Calculated properties

HSE06+D3(BJ) predicts that C6H9InF3NO in P2_1/c has a V/N of 10.3 A^3/atom.
TM gives CuCrTe2 in R-3m (at a pressure of 4 GPa) a density of states within about 0.2 eV of the Fermi energy of 0.338 states/eV per atom, an average vF of 3.896 10⁵ m/s, a spin polarization near the Fermi level of -27.40 % and a largest local magnetic moment (spin contribution) of 2.742 Bohr magnetons.
r²SCAN predicts that SrCaY4O8 in Amm2 (biaxially strained by +1.2% in the (001) plane) has a ΔE vs. the undeformed cell of 2.794 meV atom⁻¹ and a ⟨σ∥⟩ (tension positive) of 2.757 GPa.
LDA gives Co2NiPt2 in R3m a total magnetic moment per atom of 1.00 Bohr magnetons per atom.
r²SCAN predicts that Au2InGa2 in P6_3/mmc (uniaxial strain ε = +2% along [0001]) has a calculated energy band gap of 0.00 eV.
GAM predicts that Mo2C in Pnma has a formation energy per atom of 0.16 eV atom⁻¹. Measurements on Mo2C (β, hexagonal, P63/mmc) find a formation enthalpy of -46 kJ/mol (298 K).
MACE-MPA-0 (machine-learned potential) predicts that Cu12Ga3Ge in Fmm2 ((100)-plane biaxial strain: +1%, cell clamped out of plane) has a ΔE vs. the undeformed cell of 2.172 meV atom⁻¹ and a ⟨σ∥⟩ (tension positive) of 2.659 GPa.
r²SCAN predicts that ordered Si0.125Ge0.875 in P-4m2 (at a pressure of 6 GPa) has an orientationally averaged effective hole mass (harmonic average) of 0.118 m0.
LC-ωPBE gives Pb5SnSe6 in C2/m a calculated energy band gap of 4.30 eV.
r²SCAN predicts that Al3B2As4Sb in Cm has a mass per unit volume of 4.347 g/cm^3, a mean nearest-neighbour distance of 2.248 angstrom, a lattice parameter along the a axis of 20.08 angstrom, a lattice parameter b of 3.812 angstrom, a lattice constant c of 5.428 angstrom and a conventional unit cell angle β of 105.5 degrees.
GLLB-SC predicts that chalcopyrite CuAlTe2 has an effective mass of electrons of 0.13 m0.
SOGGA gives Cd2Hg3Se2TeS2 in Pm a formation energy per atom of -0.27 eV atom⁻¹.